DFT results

Q: What does r²SCAN give for BaZn3S4 (I-42m)?
A: The static ε_r is 12.2.

Task: estimate the r2SCANh result for Bi2Sn2O7 (P212121).
Answer: static ε_r 25.1

Task: estimate the r²SCAN result for BLiS3Zn (Cc, monoclinic).
Answer: static ε_r 7.7

Task: estimate the r2SCANh result for Ba5Ta4O15 (P-3m1).
Answer: static ε_r 37.4
As measured, it has a static permittivity of 28 (ceramic, at 5.55 GHz).

Task: estimate the r2SCAN0 result for Hf3Na2O8 (P21/m, monoclinic).
Answer: static ε_r 11.8

Q: What does PBE0 give for Ba3C2N8O7Si6 (P1, triclinic)?
A: The static ε_r is 7.9.

Q: What does r2SCANh give for InO3Sb (Pnma, orthorhombic)?
A: The static ε_r is 19.3.

Q: What does r²SCAN give for GaO4V (Pc, monoclinic)?
A: The static ε_r is 5.5.

Task: estimate the r²SCAN result for CaMg3O4 (Pm-3m, cubic).
Answer: static ε_r 17.2

Task: estimate the r2SCANh result for Bi2O7Ti2 (Cc, monoclinic).
Answer: static ε_r 95.8
When Bi2O7Ti2 (Fd-3m) is measured, the static permittivity is 104.

Task: estimate the r²SCAN result for O4ThTi (I41/a, tetragonal).
Answer: static ε_r 22.4

Task: estimate the r2SCAN+U, with HSE06's ε∞ result for Fe2Na3O12P3Sr (C2/c, monoclinic).
Answer: static ε_r 8.8

Q: What does r2SCAN+rVV10 give for NaBi3Se5 (C2/m)?
A: The static ε_r is 81.9.

Task: estimate the HSE result for O7Ti3Zn (Cc, monoclinic).
Answer: static ε_r 69.7

Task: estimate the r²SCAN result for CaCuLiS4Si (I-4, tetragonal).
Answer: static ε_r 11.8

Q: What does r²SCAN give for anatase (O2Ti)?
A: The static ε_r is 47.0.
Measurements on it find a static permittivity of 31 (anatase, 298 K, at 1 MHz).

Q: What does PBE0 give for Cs2KO8Rb3Ta2 (R3, rhombohedral)?
A: The static ε_r is 7.3.

Q: What does r2SCANh give for BeO7W3 (P63, hexagonal)?
A: The static ε_r is 13.0.

Task: estimate the r2SCANh result for CuAu-ordered AlAs2Ga.
Answer: static ε_r 11.2

Task: estimate the r2SCAN+U+rVV10, with HSE06's ε∞ result for BCuF5 (C2/c, monoclinic).
Answer: static ε_r 4.1

Task: estimate the r²SCAN result for Sc6Si10O29 (C2).
Answer: static ε_r 9.0

Task: estimate the r2SCANh result for CsGaLuO4Rb (I-4, tetragonal).
Answer: static ε_r 9.7

Task: estimate the r2SCAN, with HSE06's ε∞ result for Bi3K3O18Ti4V2 (P2, monoclinic).
Answer: static ε_r 19.3

Task: estimate the r2SCAN+U, with HSE06's ε∞ result for CuNa2O4Ti (C2/c, monoclinic).
Answer: static ε_r 20.0